formula & space group & case & functional & mean distance from W to its 6 nearest neighbours [Å] \\
\hline
Mo1 O8 Sn2 W1 & Imm2 & 1/1 SL & DFT-r2SCAN & 2.000 \\